Computed values

Calculations on octafluorocyclobutane adsorbed on amorphous Al2O3 with 7.2 OH per nm² (undissociated, 0.90 molecules/nm²) with r²SCAN+rVV10 (remark: not checked against measurements; one small patch, and a learned potential made the glass; the surface is metastable, as it has a lower form; a bond of the surface opens) yield an electronic adsorption energy ΔE_ads, exothermic negative of -0.76 eV. With RPA+rSE@PBEsol//r²SCAN+rVV10, we obtain for AlMe3 adsorbed on α-cristobalite SiO2(101) with 4.9 Si-H per nm² (undissociated, 0.61 molecules/nm²) (remark: not checked against measurements; counts from the monomer, though the vapour can be largely dimers) an electronic adsorption energy ΔE_ads, exothermic negative of -0.56 eV. Calculations on HfCp2Me2 adsorbed on Si(100)-(2×1), with one OH and one H on each dimer, and every OH on the same side of the row (coverage 0.85 per nm², intact) with HSE06-D3//r²SCAN+rVV10 (remark: not checked against measurements) yield an electronic adsorption energy ΔE_ads, exothermic negative of -0.86 eV. With rev-vdW-DF2, we obtain for acetylacetone (enol) adsorbed on Co(0001), with a full layer of H in fcc hollows (undissociated, 1.19 molecules/nm²) (remark: not checked against measurements) an electronic adsorption energy ΔE_ads, exothermic negative of -0.55 eV. Calculations on Ta(NMe2)5 adsorbed on bare monoclinic HfO2(-111) (undissociated, 0.76 molecules/nm²) with RPBE-D3//r²SCAN+rVV10 (remark: not checked against measurements; partly dissociated, with a bond stretched by over 18%) yield an electronic adsorption energy ΔE_ads, exothermic negative of -1.98 eV. With RPBE//rev-vdW-DF2, we obtain for Ru(C6H6)(chd) adsorbed on Ru(10-15) precovered with 11.8 H per nm² (1.69 nm² cell, chd: 1,3-cyclohexadiene) (remark: the same calculation in rev-vdW-DF2 missed its lab check on clean surfaces) an adsorbate binding energy (negative = attractive) of 0.40 eV. Calculations on H2O adsorbed on fluorinated anatase TiO2(101), with 5.2 terminal F and 5.2 bridging F per nm² (undissociated, 0.86 molecules/nm²) with r²SCAN+rVV10 (remark: not checked against measurements) yield an electronic adsorption energy ΔE_ads, exothermic negative of -0.39 eV. Calculations on SiH4 adsorbed on Si-terminated ZrSi2(021) (axes c < a < b) with optB88-vdW//rev-vdW-DF2 (remark: the same calculation in rev-vdW-DF2 missed its lab check) yield an adsorbate binding energy (negative = attractive) of -0.36 eV.